crystal	symmetry	system	functional	density of states N(E) averaged over approximately EF ± 0.4 eV [states/eV per atom]
CaMgNi4	F-43m	Ag substituting for Mg, 1 in 4	DFT-PBE	0.946